{"formula": "SiF2 adsorbed on Si-terminated tetragonal MoSi2(112)", "xc": "r2SCAN+rVV10//rev-vdW-DF2", "remark": "the same calculation in rev-vdW-DF2 missed its lab check on binding energies", "harmonic free energy of adsorption at 10 Pa (200 °C) [eV]": -0.92, "harmonic free energy of adsorption at 10 Pa (300 °C) [eV]": -0.66, "harmonic free energy of adsorption at 10 Pa (400 °C) [eV]": -0.40}
{"formula": "CHCCHCO(ads) on Ru(10-11)", "xc": "rev-vdW-DF2", "remark": "this method missed its lab check on binding energies", "harmonic free energy of adsorption at 10 Pa (200 °C) [eV]": -3.67, "harmonic free energy of adsorption at 10 Pa (300 °C) [eV]": -3.34, "harmonic free energy of adsorption at 10 Pa (400 °C) [eV]": -3.02}
{"formula": "BH2F(ads) on Mo(321)", "xc": "rev-vdW-DF2", "remark": "this method missed its lab check on binding energies", "harmonic free energy of adsorption at 10 Pa (200 °C) [eV]": -0.80, "harmonic free energy of adsorption at 10 Pa (300 °C) [eV]": -0.55, "harmonic free energy of adsorption at 10 Pa (400 °C) [eV]": -0.30}